{"compound": "Bi1 Li3 O6 Zn2", "space_group": "No. 12", "method": "r2SCAN", "b-axis hole effective mass [m₀]": 2.4, "m*_h (15° off [101]) [m₀]": 2.9, "m*_h (14° off [101̄]) [m₀]": 4.8}